{"formula": "NbAl₂Ga", "sg": "I4̄m2", "xc": "WC", "remark": "doubtful: it includes the strain energy of another functional's geometry", "ΔE_mix vs. I4/mmm NbGa₃ and I4/mmm NbAl₃ [meV per atom]": -6.010}